Co14NiPt (space group Amm2) by r²SCAN + SOC => magnetocrystalline anisotropy constant 1.32 MJ/m³, magnetic anisotropy energy (MAE) 0.097 meV per magnetic atom, magnetocrystalline anisotropy field μ₀H_A 1.9 T, κ (magnetic hardness) 0.74, upper limit of the energy product 609 kJ/m³